Computed values

Co5GeSi4 (P4/m), (101) surface, 9.7 Å film | r2SCAN | surface energy: 1.41 J/m²
MgCu5 (R32), (10-10) surface, 6.5 Å film | PBEsol | work function: 3.99 eV